[GGA-PBEsol] Ti6N5 (C2/m): G = 163 GPa, E = 402 GPa
[r²SCAN] PrNi5B2 (Immm): G = 82 GPa, E = 212 GPa
[r2SCAN+U] CoSb2O6 (P-31m): G = 66 GPa, E = 171 GPa
[r²SCAN] MgPd5Hg2 (I4/mmm): G = 42 GPa, E = 115 GPa